## reaction Ir(EtCp)(cod)* → Ir(EtCp)* + cod* on Ir(100), cod: 1,5-cyclooctadiene
r²SCAN+rVV10//rev-vdW-DF2 results
remark: this method puts whole depositions too far uphill
surface reaction energy ΔE, each adsorbate in its own cell: -3.83 eV

## the reaction CH* + O* → OH* + C* on Rh(100)
RPBE//rev-vdW-DF2 results
remark: not checked against measurements
surface reaction energy ΔE, each adsorbate in its own cell: -0.28 eV

## the reaction Al(EtCp)(CH3)* → Al(CH3)* + (EtCp)* on Al/Ru-terminated RuAl(110)
rev-vdW-DF2 results
remark: this method puts whole depositions too far uphill; an adsorbate's ring lies on the surface, and has nearly left its metal
surface reaction energy ΔE, each adsorbate in its own cell: -0.40 eV